Calculated properties

Q: What does DFT (r2SCAN) give for Ga substituting for Ni in Ni2SiO4 in Fd-3m (1 in 16)?
A: The lattice constant a is 8.051 Å, the mean distance from the doped site to its 6 nearest neighbours is 1.995 Å and the change in volume per atom is 0.337 %.

Task: estimate the TASK result for hafnium zirconium niobium nitride (Hf2ZrNbN4) in Pmm2.
Answer: density of states within about 0.4 eV of the Fermi level 0.299 states/eV per atom

Task: estimate the DFT (PBEsol) result for silver tin selenide (Ag2SnSe3) in Cmc21.
Answer: energy of formation -0.18 eV/atom

Task: estimate the DFT (r2SCAN) result for a chromium-for-niobium substitution (12-fold site) in niobium arsenide (Nb5As4) in I4/m (1 in every 15 substituted) (remark: doubtful: a missing or small moment may come from starting with too little spin, or none).
Answer: substitution energy 1.27 eV